Relaxed structures from a DFT study of cyclo[CH(Si)CHCHCHCH] adsorbed on Ni/Si-terminated NiSi(010) (axes b < a < c)

They can include metastable forms and reference structures, such as a clean host or a free molecule. Learned potentials proposed many of the starting structures, and made any amorphous part.

A slab (C5H5Ni40Si41), relaxed in rev-vdW-DF2 with the first 32 atoms held:
91
Lattice="11.2008 0 0 -5.6004 10.3126 0 0 0 25" pbc="T T F"
Ni 1.742 0.04 6
Ni 7.342 0.04 6
Si -0.473 0.931 6
Si 5.128 0.931 6
Ni 1.058 2.618 6
Ni 6.659 2.618 6
Si 3.273 3.509 6
Si 8.873 3.509 6
Ni 1.742 5.196 6
Ni 7.343 5.196 6
Si -0.473 6.087 6
Si 5.128 6.087 6
Ni 1.058 7.774 6
Ni 6.659 7.774 6
Si -2.328 8.666 6
Si 3.273 8.666 6
Si 2.328 1.647 7.682
Si 7.928 1.647 7.682
Ni -1.058 2.538 7.682
Ni 4.542 2.538 7.682
Si 0.473 4.225 7.682
Si 6.073 4.225 7.682
Ni -1.742 5.117 7.682
Ni 3.858 5.117 7.682
Si -3.273 6.803 7.682
Si 2.328 6.803 7.682
Ni -1.058 7.695 7.682
Ni 4.542 7.695 7.682
Si 0.473 9.382 7.682
Si 6.073 9.382 7.682
Ni -1.742 10.273 7.682
Ni 3.858 10.273 7.682
Ni 1.762 0.045 9.339
Si -0.43 0.942 9.304
Ni 6.622 2.636 9.343
Si 8.803 3.521 9.298
Ni 1.782 5.198 9.347
Si -0.42 6.111 9.303
Ni 6.641 7.77 9.346
Si 3.251 8.648 9.35
Ni 7.325 0.058 9.404
Si 5.13 0.938 9.351
Ni 1.083 2.646 9.36
Si 3.31 3.522 9.382
Ni 7.305 5.208 9.394
Si 5.102 6.046 9.393
Ni 1.077 7.787 9.373
Si -2.315 8.682 9.35
Ni 9.442 -0.001 10.911
Ni -1.101 2.565 10.877
Ni -1.711 5.148 10.899
Si 2.325 1.62 11.008
Si 0.464 4.269 11.002
Si -3.221 6.848 10.984
Ni -1.046 7.697 11.023
Ni 4.529 7.656 11.022
Si 6 9.386 10.965
Si 7.92 1.753 11.064
Ni 4.522 2.504 11.091
Si 6.096 4.144 11.136
Si 2.345 6.704 11.081
Si 0.47 9.355 11.076
Ni -1.699 10.289 11.052
Ni 3.91 5.026 11.178
Ni 0.869 2.599 12.436
Ni 1.668 0.06 12.501
Ni 7.41 0.093 12.48
Ni 7.46 5.284 12.495
Ni 6.718 7.893 12.508
Si 10.696 0.844 12.632
Si 8.981 3.566 12.627
Si -0.411 6.013 12.629
Ni 1.091 7.763 12.594
Si -2.388 8.703 12.646
Si 3.232 8.667 12.602
Si 5.283 0.951 12.698
Ni 1.721 5.131 12.729
Si 5.345 6.184 12.679
Ni 6.813 2.741 12.843
Si 3.015 3.187 12.781
Si 3.611 5.414 13.964
C 4.765 1.44 14.488
C 3.72 2.579 14.469
C 6.076 2.151 14.774
C 5.902 3.527 14.83
C 4.439 3.882 14.918
H 6.963 1.622 15.129
H 2.845 2.345 15.094
H 4.533 0.611 15.174
H 6.676 4.216 15.171
H 4.244 4.105 15.989
